optB88-vdW//rev-vdW-DF2 gives the splitting of surface-bound BO into adsorbed boron and oxygen atoms on Si-terminated NiSi2(111) (remark: not checked against measurements) a reaction energy at infinite separation of the adsorbed species of 1.69 eV. HSE gives LiBaGe2 [Pnma] (r2SCAN structure, axes b < a < c) a ballistic conductance per unit area across the (111) plane of 0.217 ×10¹⁵ S/m². ωB97X-D3(BJ) predicts that gaseous GaMe3⁻ (doublet, anion of: trimethylgallium (TMGa)) (remark: the ion is at best metastable) has a central atom–ligand distance d(Ga–C) of 2.037 Å and a θ(C–Ga–C) of 110 deg. r2SCAN+rVV10 predicts that a free-standing (001) film of 5 cation layers cut from tetragonal (P42/nmc) Hf0.5Zr0.5O2 (indexed on a 3.6 × 3.6 × 5.2 Å cell, Hf and Zr in alternate planes, bare) (remark: not checked against measurements) has a surface energy γ (mean of both faces) of 1.69 J/m^2, an energy measured from that of the bulk P21/c monoclinic structure of 636.4 meV per cation, an energy of the uncleaved crystal above the bulk monoclinic phase (space group P21/c) of 94.5 meV per cation and an abs(E_vac(top face) − E_vac(bottom face)) of 0.01 eV.